DFT (r2SCAN) predicts that AlLaO6ScY (Pc) has a calculated lowest direct bandgap of 5.13 eV.
r²SCAN+rVV10 gives C2/m TaSb2(001) on R-3c Al2O3(01-12) a shortest film–substrate distance of 2.03 Å and an interface dipole Δ of 0.165 eV.
r²SCAN+rVV10 with HSE06 band edges predicts that hexagonal beryllium oxide (0001)A/orthorhombic disilicon dinitride oxide (110), coincidence cell 2 has a valence band offset (BeO relative to Si2N2O) of -3.08 eV and a conduction band offset (BeO relative to Si2N2O) of -0.134 eV.
r²SCAN+rVV10 predicts that cubic TmIn3 (111) grown on hexagonal aluminum nitride (0001)A, coincidence cell 2 (remark: this method failed a lab check: work of separation) has a work of interfacial separation of 3.32 J/m².
HSE06 + SOC gives the InxGa1−xAs (x = 0.5625)–In0.1875Al0.5Ga0.3125P0.1875Sb0.8125 heterointerface, pseudomorphic on InP(001) a conduction band offset (In0.1875Al0.5Ga0.3125P0.1875Sb0.8125 relative to In0.5625Ga0.4375As) of 0.943 eV, a valence band offset (In0.5625Ga0.4375As relative to In0.1875Al0.5Ga0.3125P0.1875Sb0.8125) of -0.520 eV, a calculated band gap Eg of In0.5625Ga0.4375As of 0.601 eV and a calculated band gap Eg of In0.1875Al0.5Ga0.3125P0.1875Sb0.8125 of 1.02 eV.
r²SCAN+rVV10 gives hexagonal niobium nitride (10-11) grown on cubic lithium telluride (111) (remark: this method failed a lab check: work of separation) a work of interfacial separation of 1.46 J/m².
r²SCAN+rVV10 gives cubic platinum (110) grown on tetragonal tungsten trioxide (001), coincidence cell 2 (remark: this method failed a lab check: work of separation) a work of interfacial separation of 0.809 J/m².
r²SCAN+rVV10 predicts that the chromium (110)/Nb-ended Nb2AlC (0001) (211 MAX type) interface has a work of separation (WoS) of 4.58 J/m², a metal–substrate work of adhesion Wa (not exceeding 2σ_metal) of 4.58 J/m² and a film–substrate separation of 2.42 Å.
r²SCAN+rVV10 predicts that tetragonal Gd2BiO2 (001) grown on cubic calcium sulfide (100), coincidence cell 2 (remark: this method failed a lab check: work of separation) has a work of interfacial separation of 0.374 J/m².
DFT (r2SCAN) gives Ga9Hf2Y (P4/mmm) a magnetization M of 0.0 μ_B/atom.
r²SCAN+rVV10 gives P63mc BeO(0001)A on R-3m Ba3P2O8(0001) a work of interfacial separation of 1.90 J/m², a shortest film–substrate distance of 1.89 Å and an interface dipole Δ of 3.50 eV.
r²SCAN+rVV10 gives the ruthenium (10-11)/single-layer platinum ditelluride contact (remark: the sheet didn't stay whole) an unrelaxed work of separation W_sep of 2.01 J/m², a vertical separation dz at the interface of 2.23 Å, a work function Φ of the contact of 5.12 eV and a sheet-induced vacuum level shift of -0.407 eV.
r²SCAN+rVV10 predicts that a stack of two Ta2AgF12 monolayers has an interlayer separation energy of 0.264 J/m², a shear stiffness Ks of 20.9 GPa/nm and a van der Waals gap (nucleus to nucleus) of 0.784 Å.
r²SCAN+rVV10 predicts that cubic potassium bromide (100) grown on cubic Li2AgSb (100) has a work of interfacial separation of 0.496 J/m², a shortest film–substrate distance of 2.70 Å and an interface dipole Δ of -1.50 eV.
r²SCAN+rVV10 gives rhombohedral bismuth (0001) grown on rhombohedral indium fluoride (01-12) (remark: this method failed a lab check: work of separation) a work of interfacial separation of 0.286 J/m².
r²SCAN+rVV10 gives tetragonal molybdenum disilicide (001) grown on trigonal lithium hexafluorozirconate (10-10) (remark: this method failed a lab check: work of separation) a work of interfacial separation of 0.274 J/m².